First-principles data

Compound, Case, Theory, Remark, Result
Fe_W in free-standing monolayer 2H-WS₂, -, HSE06, "such sites, shapes and spins missed their lab check", "Bader charge on Fe (q = -1) 1.16 e; spin magnetic moment per supercell, charge state -2 4 μ_B; nearest-neighbor distance of the Fe atom (to S) in the -2 charge state 2.43 angstrom; Bader charge on Fe (q = -2) 1.20 e"
the aqueous cleavage of the Si-Si bond of SiH2(OH)-Si(OH)3 (a cluster model of silicon) by water, "3 further explicit waters, in pure water, associative path", ωB97M-V/SMD//B3LYP-D4, this method missed its lab check, contribution of the gas-phase electronic energy to Δ‡G at T = 25 °C 43.3 kJ/mol; continuum solvation contribution to the Gibbs energy of activation at 25 °C 8.3 kJ/mol; zero-point energy contribution to the Gibbs free energy of activation at 25 °C 8.9 kJ/mol; thermal enthalpy contribution to the Gibbs free energy of activation at 25 °C -4.7 kJ/mol; −TΔS‡ at 25 °C 53.2 kJ/mol